Simulation summary

Task: estimate the transition-state theory on r2SCAN+rVV10 result for one He atom in OSG network (SiCOH) of composition Si30C10O55H30 with a third as many CH3 groups as silicon atoms (remark: not checked against measurements; the glass is a bond-switching model; uncertain by an order of magnitude or more; a real film may be far more permeable; in some cells the top is approximate, as no saddle converged, or what the saddle joins is unconfirmed).
Answer: log10 permeability in mol/(m s Pa) at 25 °C (dilute-gas limit, median of 5 cells) -14.9, log10 permeability in mol/(m s Pa) at 200 °C (dilute-gas limit, median of 5 cells) -14.1 and log10 permeability in mol/(m s Pa) at 400 °C (dilute-gas limit, median of 5 cells) -13.6

Q: What does B2GP-PLYP-D3(BJ)//ωB97X-D3(BJ) give for gaseous IrF (name: iridium monofluoride) (remark: not checked against measurements; includes a large, rough spin-orbit shift)?
A: The ionization energy without geometry relaxation is 9.47 eV, the adiabatic ionization energy is 9.43 eV, the EA (vertical) is 1.58 eV and the adiabatic EA is 1.75 eV.